Computed values

Cd7S3Te4 [No. 160]
functional: HSE06
computed band gap: 0.88 eV

Al2Au2Sr [No. 129]
functional: GGA-PBEsol
atomic volume: 20.8 Å^3/atom